DFT results

1. CoAuSi2 (Pmn21): DFT (PBE) calculated density 9.056 g cm⁻³, mean nearest-neighbour distance 2.355 Å, lattice constant a 3.518 Å, lattice constant b 5.484 Å, cell length c 5.931 Å, Au-site bond length averaged over the 10 nearest neighbours 2.654 Å
2. cobalt blue (CoAl2O4): DFT (PBEsol) lattice constant a 8.084 Å, calculated density 4.448 g cm⁻³, mean nearest-neighbour distance 1.920 Å, minimum first-shell coordination distance d_min of O 1.916 Å, first-shell O bond distance (max.) 1.944 Å [observed: a = 8.1 Å (H1_1 (spinel type), diffraction), density 4.5 g/cm³ (spinel, X-ray density)]
3. BiMgSSb (P4/nmm, No. 129), at 3 gigapascals: LAK near-Fermi-level density of states (DOS, window half-width ≈ 0.2 eV) 0.128 states/eV per atom
4. cubic strontium difluoride (Fm-3m, No. 225), at 2 gigapascals: GW (G0W0 from PBE) calculated band-gap energy 10.09 eV
5. Mo4S4SeTe3 (Pm, No. 6): PET-OMat-S+D3(BJ) (machine-learned potential) lowest zone-centre optic mode frequency (negative when imaginary) 19.00 cm-1
6. Ta2Nb4AsP5 (Imm2), +1.5% biaxial strain in the (001) plane: DFT (PBEsol) lattice constant a 3.377 Å, lattice constant b 3.392 Å, cell length c 33.57 Å, calculated density 8.321 g cm⁻³, mean nearest-neighbour distance 2.531 Å, minimum first-shell coordination distance d_min of Nb 2.517 Å
7. ordered Ti0.5Hf0.5N (P-6m2, No. 187): PET-OMat-S (machine-learned potential) lowest zone-centre optic mode frequency (negative when imaginary) 202.6 cm-1
8. In10GaSn intermetallic (C2, No. 5): DFT (PBE) near-Fermi-level density of states (DOS, window half-width ≈ 0.4 eV) 0.469 states/eV per atom
9. Fe5Co4Pd intermetallic (P4/m, No. 83), uniaxial [110] strain of -1.6%: DFT (PBEsol) net magnetic moment μ 2.06 μB/atom
10. IK2MnP (Ima2, No. 46), (100)-plane biaxial strain: +1%: MACE-MPA-0 (machine-learned potential) (remark: not the ground state) atomic volume 33.7 Å³/atom
11. MgSbSe3 (R-3, No. 148): PBE0@PBE calculated direct band gap 2.523 eV
12. RuCo intermetallic (R-3m, No. 166): SevenNet-l3i5 (machine-learned potential) (remark: not the ground state) formation energy per atom 0.20 eV per atom